{"formula": "Zr2Cu2GeSiSb2", "sg": "P-4m2", "xc": "DFT (PBEsol)", "bulk modulus [GPa]": 115}
{"formula": "Te2Se", "sg": "R3m, #160", "xc": "HSE06+D3(BJ)", "calculated band gap [eV]": 0.76}
{"formula": "In7Pb2", "sg": "P-31m", "xc": "HSE12s+SOC", "density of states within about 0.4 eV of the Fermi level [states/eV per atom]": 0.438}
{"formula": "GeSi2", "sg": "I41/amd", "case": "+2.4% biaxial strain in the (001) plane", "xc": "GFN1-xTB (tight binding)", "energy relative to the unstrained cell [meV/atom]": 9.146, "mean in-plane stress, positive in tension [GPa]": 2.596}
{"formula": "hafnium titanium sulfide HfTi2S6", "sg": "R-3, #148", "case": "in the HfZr2S6 lattice", "xc": "PET-OMat-S+D3(BJ) (machine-learned potential)", "remark": "without LO-TO splitting", "top optical phonon [cm⁻¹]": 319}
{"formula": "Au3InSb2", "sg": "I4/mmm", "xc": "DFT (PBEsol)", "volume [Å³ per atom]": 22.5}
{"formula": "yttrium lanthanum indium oxide Y2LaInO", "sg": "P4/mmm, #123", "xc": "DFT-LDA", "calculated band gap [eV]": 0.00}
{"formula": "barium tantalum bismuth oxide BaTaBiO6", "sg": "P312, #149", "xc": "HSE06 hybrid DFT", "mean electron mass [electron masses]": 0.52}